Al(CH3)2F* → Al(CH3)F* + CH3* on aluminum-terminated D0₂₃-phase ZrAl3(110)
functional: r²SCAN+rVV10//rev-vdW-DF2
remark: this method puts whole depositions too far uphill
surface reaction energy ΔE, each adsorbate in its own cell: 0.10 eV

gas-phase dissociation Co(CO)2(NO)(SMe2) → Co(CO)2(SMe2) + NO
functional: PBE0-D3(BJ)//ωB97X-D3(BJ)
remark: not checked against measurements
BDE at 0 K: 1.88 eV

GaAs (F-43m), Mn_Ga substitutional defect in the Ga core of a 60° full dislocation, Burgers vector 1/2⟨110⟩, line along ⟨110⟩, glide plane (111), core structure: glide set, with a 5/7 ring and a single period, one defect per 16.0 Å of line
functional: DFT-r2SCAN
shortest interatomic distance to Mn at the core in charge state -1: 2.53 Å
net atomic charge of Mn at the dislocation core from Löwdin population analysis, charge state -1: 1.08 e
Hirshfeld moment on the Mn atom at the dislocation core (q = -1): 4.46 μ_B
distance of the lowest-energy site from the dislocation core centre, charge state -1: 3.5 Å
ΔV/V (Voronoi) of its most favorable site in the clean core (q = -1): 10.3 %

amorphous indium gallium oxide with an atomic In:Ga ratio of 1:5, 15 O atoms (those within 4 Å of the defect) at an O vacancy holding one H (charge -1; as H on metal; the missing O was bonded to 1 In and 2 Ga; nearest metals In at 1.8 Å, Ga at 2.0 Å, Ga at 2.2 Å, Ga at 3.3 Å and Ga at 3.5 Å)
functional: DFT-r2SCAN
remark: not checked against measurements; a learned potential made the glass; metals trap two of the electrons, and in HSE06 such forms are almost never as stable as charge +1; without the cell's charged background, about 0.2 eV higher per unit of positive charge
initial-state ⟨E_B(defect) − E_B(no defect)⟩ for the O 1s level of the same atoms: 0.03 eV

ScAl (Pm-3m), dissolved Ni, rich limits set by the pure elements or spontaneous vacancies, ignoring other compounds
functional: RPBE on r²SCAN geometries
remark: the same calculation in r2SCAN missed its lab check; this route is in doubt
activation energy for Al-vacancy-mediated diffusion at equilibrium under Sc-rich conditions, referenced to the most stable site: 2.33 eV
activation energy for Al-vacancy-mediated diffusion at equilibrium under Al-rich conditions, referenced to the most stable site: 3.98 eV

α-cristobalite SiO2(101) with 4.9 single silanols per nm², band of the bend of OH bonded to Si (mixed with the Si-O stretch of OH bonded to Si; motion of the slab's own bonds; 4 modes per cell) at the reacting site before the step O-H* + RuCpEt(CO)2 → O-Ru(C5H5)(CO)2* + C2H6, 1.6 nm² cell
functional: rev-vdW-DF2
remark: such values missed their lab check in r2SCAN+rVV10
intensity-weighted band centre (harmonic): 977 cm^-1

HfB2 (P6/mmm), Cl at a vacancy trap on the Hf sublattice, Cl next to 4 B and 2 Hf
functional: PBEsol on rescaled r²SCAN geometries
remark: not checked against measurements
interstitial Cl–vacancy binding energy without zero-point correction (positive = attractive): 7.85 eV
Cl–vacancy binding energy (relative to interstitial Cl, positive for attraction, with r2SCAN ZPE correction): 7.90 eV

a-Si2N2O (1.7 NH2 nm⁻², 3.4 OH nm⁻², 3.4 NH nm⁻²), etch step (*O)Si(OH)3 + H2O(g) → *OH + Si(OH)4(g) (H2O breaking the last Si-O back bond, with a neighbouring group of the surface as the proton's relay; once the site has reacted with 2 H2O), at the Si that starts bonded to O at 1.62, O at 1.62, O at 1.63 and O at 1.63 Å, whose 1.62 Å bond breaks, 1.18 nm² cell
functional: RPBE//r²SCAN+rVV10
remark: not checked against measurements; its edge-sharing tetrahedra may be unusually reactive; one patch of a glass that a learned potential made; one site of one small amorphous model; the surface is metastable, as it has a lower form
E(separated products) − E(separated reactants): 0.35 eV
energy of reaction from infinitely separated reactants to surface-bound products prior to desorption: 0.14 eV
desorption energy E_des of the volatile product: 0.21 eV